Crystal	System	Method	Remark	Result
amorphous indium zinc oxide with an atomic In:Zn ratio of 5:1	O atom (bonded to 3 In; 3.68 Å from the defect) at an O vacancy with one H 3.4 Å away (charge -1; as H on metal; the missing O was bonded to 3 In and 1 Zn; the metals nearest to the vacant site are In at 1.7 Å, In at 2.0 Å, In at 2.4 Å, In at 2.5 Å and Zn at 3.7 Å)	HSE06 on r²SCAN geometries	such values missed their lab check; a learned potential made the glass; the structure isn't a minimum in HSE06; it may ionize in a larger cell; metals trap two of the electrons, and in HSE06 such forms are almost never as stable as charge +1	quadrupole coupling C_Q of ¹⁷O 5.50 MHz
amorphous indium zinc oxide with an atomic In:Zn ratio of 1:5	O atom (bonded to 1 In and 3 Zn; 3.50 Å from the defect) at an O vacancy holding one H (charge +1; as H on metal; the missing O was bonded to 1 In and 3 Zn; nearest metals Zn at 2.1 Å, Zn at 2.2 Å, Zn at 2.4 Å, In at 2.4 Å and Zn at 3.1 Å)	HSE06 on r²SCAN geometries	such values missed their lab check; a learned potential made the glass	quadrupole coupling C_Q of ¹⁷O 2.25 MHz
amorphous indium zinc oxide with an atomic In:Zn ratio of 1:2	O atom (bonded to 1 In and 3 Zn; 2.70 Å from the defect) at an O vacancy with one H 3.9 Å away (charge -1; as H on metal; the missing O was bonded to 1 In and 3 Zn; the metals nearest to the vacant site are In at 1.7 Å, Zn at 1.8 Å, In at 2.4 Å, In at 2.5 Å and Zn at 3.2 Å)	LAK on r²SCAN geometries	such values missed their lab check; a learned potential made the glass; it may ionize in a larger cell; metals trap two of the electrons, and in HSE06 such forms are almost never as stable as charge +1; includes a lasting rearrangement of the glass	quadrupole coupling C_Q of ¹⁷O -1.94 MHz
In-Ga-Zn oxide (amorphous, 3:1:2 metal atomic ratio)	O atom (neighbours Ga at 1.88 Å (which has 5 O), Zn at 2.07 Å (5 O), In at 2.08 Å (5 O), Zn at 2.27 Å (5 O); 3.16 Å from the defect) at an O vacancy (charge +2; the missing O was bonded to 3 In; nearest metals In at 2.5 Å, In at 2.6 Å, In at 3.0 Å, Zn at 3.2 Å and Zn at 3.4 Å)	LAK on r²SCAN geometries	such values missed their lab check; a learned potential made the glass	quadrupole coupling C_Q of ¹⁷O 3.27 MHz; field-gradient asymmetry η 0.84